First-principles data

ScGaInAlN4 in Pm, 1 + 1 superlattice | WC | power reflection coefficient at 589 nm: 21.61 % | index of refraction n for 589 nm light: 2.730 | optical constant k at λ = 589 nm: 0.130 | index of refraction n for 193 nm light: 2.022 | optical constant k at λ = 193 nm: 1.691
NbNiPd in Pmmm, 1 + 1 superlattice | r2SCAN | power reflection coefficient at 589 nm: 55.58 % | index of refraction n for 589 nm light: 4.038 | optical constant k at λ = 589 nm: 3.313 | index of refraction n for 193 nm light: 1.161 | optical constant k at λ = 193 nm: 2.428
BaSrAu2As2 in P-3m1, 1 + 1 superlattice | PBEsol | power reflection coefficient at 589 nm: 49.54 % | index of refraction n for 589 nm light: 3.937 | optical constant k at λ = 589 nm: 2.614 | index of refraction n for 193 nm light: 1.551 | optical constant k at λ = 193 nm: 1.670
TaCo4Cu in F-43m | PBEsol | power reflection coefficient at 589 nm: 59.61 % | index of refraction n for 589 nm light: 3.048 | optical constant k at λ = 589 nm: 3.715 | index of refraction n for 193 nm light: 1.044 | optical constant k at λ = 193 nm: 2.466
Sr2MnZnO2SeS in P3m1, 2 + 2 superlattice | HSE06 | power reflection coefficient at 589 nm: 13.65 % | index of refraction n for 589 nm light: 2.172 | optical constant k at λ = 589 nm: 0.004 | index of refraction n for 193 nm light: 2.527 | optical constant k at λ = 193 nm: 0.880
Ru2Ni4Al2C in P4/mmm | PBEsol | power reflection coefficient at 589 nm: 56.96 % | index of refraction n for 589 nm light: 2.657 | optical constant k at λ = 589 nm: 3.364 | index of refraction n for 193 nm light: 2.148 | optical constant k at λ = 193 nm: 1.930
NbMoRu2Co2 in P-6m2, 1 + 1 superlattice | PBEsol | power reflection coefficient at 589 nm: 67.65 % | index of refraction n for 193 nm light: 0.919
AgSb in Pmma | PBEsol (remark: doubtful) | power reflection coefficient at 589 nm: 77.98 % | index of refraction n for 589 nm light: 1.838 | optical constant k at λ = 589 nm: 5.034
LaIr2AsSi in I4mm | r²SCAN+rVV10 | power reflection coefficient at 589 nm: 46.52 % | index of refraction n for 589 nm light: 3.066 | optical constant k at λ = 589 nm: 2.530 | index of refraction n for 193 nm light: 2.142 | optical constant k at λ = 193 nm: 2.092
Ta4CoNi in Cmme, 1 + 1 superlattice | LAK | power reflection coefficient at 589 nm: 55.39 % | index of refraction n for 589 nm light: 3.454 | optical constant k at λ = 589 nm: 3.337 | index of refraction n for 193 nm light: 1.722 | optical constant k at λ = 193 nm: 2.470
Ag2BiSb in Pma2, 2 + 2 superlattice | PBEsol | power reflection coefficient at 589 nm: 70.75 % | optical constant k at λ = 589 nm: 4.189 | index of refraction n for 193 nm light: 0.835 | optical constant k at λ = 193 nm: 1.899
cubic perovskite strontium titanium oxide | PBEsol (remark: doubtful: two programs disagree under PBEsol) | power reflection coefficient at 589 nm: 21.79 % | optical constant k at λ = 193 nm: 0.660
Pd4Si in Cmmm | PBEsol | power reflection coefficient at 589 nm: 55.28 % | index of refraction n for 589 nm light: 2.698 | optical constant k at λ = 589 nm: 3.233 | optical constant k at λ = 193 nm: 1.544
Hf4GaSn in P4/mcc, 1 + 1 superlattice | rVV10 | power reflection coefficient at 589 nm: 45.12 % | index of refraction n for 589 nm light: 3.627 | optical constant k at λ = 589 nm: 2.242 | optical constant k at λ = 193 nm: 2.850
BaAg2 in P6/mmm | AM05 | power reflection coefficient at 589 nm: 61.36 % | index of refraction n for 589 nm light: 1.600 | optical constant k at λ = 589 nm: 3.131 | index of refraction n for 193 nm light: 0.925 | optical constant k at λ = 193 nm: 1.326
Mg3ZnS4 in P-43m | HSE03 | power reflection coefficient at 589 nm: 12.80 % | index of refraction n for 589 nm light: 2.114 | optical constant k at λ = 589 nm: 0.000 | index of refraction n for 193 nm light: 2.905 | optical constant k at λ = 193 nm: 1.037